Calculated properties

crystal; symmetry; case; method; remark; result
4H-SiC; P63mc; nitrogen in an interstitial position neighboring nitrogen in an interstitial position (N_i–N_i); HSE06; "the host may rearrange around N_i–N_i(+2); shallow levels aren't counted"; highest stable charge 2 e
GaP; -; silicon-on-gallium substitution neighboring a silicon-on-gallium substitution (Si_Ga–Si_Ga); HSE06; shallow levels aren't counted; "highest stable charge 2 e; lowest stable charge 0 e"
GaAs; -; tellurium-on-arsenic substitution neighboring an oxygen-on-arsenic substitution (Te_As–O_As); HSE06; shallow levels aren't counted; highest stable charge 2 e
tetragonal ZrSiO4; I41/amd; hydrogen in an interstitial position neighboring a lanthanum-on-zirconium substitution (H_i–La_Zr); HSE06; shallow levels aren't counted; "highest stable charge 2 e; lowest stable charge -2 e"
rutile TiO2; P42/mnm; Ga on Ti's site; HSE06; "sensitive to the host's soft mode; shallow levels aren't counted"; "highest stable charge 1 e; lowest stable charge -1 e"
AlN; -; oxygen-on-nitrogen substitution neighboring a calcium-on-aluminum substitution (O_N–Ca_Al); HSE06; shallow levels aren't counted; "highest stable charge 1 e; lowest stable charge 0 e"
wurtzite BeO; P63mc; F on O's site next to a vacancy of Be; HSE06; shallow levels aren't counted; "highest stable charge 2 e; lowest stable charge -3 e"
HfO2; Pca21; Mg on Hf's site next to Ta on Hf's site; HSE06; "the host may rearrange around Mg_Hf–Ta_Hf(+2); a lower state of Mg_Hf–Ta_Hf(+2) may be missing; shallow levels aren't counted"; highest stable charge 2 e
zinc-blende SiGe; F-43m; missing silicon atom neighboring a carbon-on-silicon substitution (v_Si–C_Si), alloy in an ordered configuration; HSE06; "C_Si–v_Si can rearrange into a lower defect; shallow levels aren't counted"; highest stable charge 1 e
Si; -; substitutional platinum impurity neighboring a substitutional arsenic impurity (Pt_Si–As_Si); HSE06; shallow levels aren't counted; "highest stable charge 1 e; lowest stable charge -1 e"
alpha-Al2O3; R-3c; Zn on Al's site next to interstitial H; HSE06; shallow levels aren't counted; "highest stable charge 2 e; lowest stable charge -2 e"
low quartz (SiO2); -; sulfur-on-oxygen substitution neighboring an aluminum-on-silicon substitution (S_O–Al_Si); HSE06; "Al_Si–S_O(+3) may not be converged; shallow levels aren't counted"; highest stable charge 3 e